r2SCAN+rVV10 run on otherwise H-covered 4H-SiC(11-20), reaction SiH4(g) → SiH3* + H* (dissociative adsorption; SiH3 goes to the C atom and H to the Si atom) at two bonded surface atoms (bare Si and bare C), 1.07 nm² cell finished: length of the new Si-C bond in the product = 1.91 Å, length of the new H-Si bond in the product = 1.49 Å
r2SCAN+rVV10 run on Si(100)-(2×1) with H-Si-Si-H surface dimers (one H per dimer atom), reaction Si-H* + HfCp2Me2 → Si-Me* + HfH(C5H5)2Me (HfCp2Me2 = bis(cyclopentadienyl)dimethylhafnium), 1.18 nm² cell finished: length of the new Si-C bond in the product = 1.89 Å
r2SCAN+rVV10 run on noncrystalline SiO2 surface with 4.1 OH per 100 Å², etch step (*O)2SiF2 + CF2(g) → (*O)SiF2-CF2-*O (CF2 inserting into the Si-O back bond; once the site has reacted with 1 HF), at a site with one Si that starts bonded to F at 1.57, F at 1.58, O at 1.59 and O at 1.61 Å, whose 1.61 Å bond breaks, 1.45 nm² cell (remark: one patch of a glass that a learned potential made; one site of one small amorphous model; the surface is metastable, as it has a lower form) finished: length of the new Si-C bond in the product = 1.91 Å, length of the new O-C bond in the product = 1.36 Å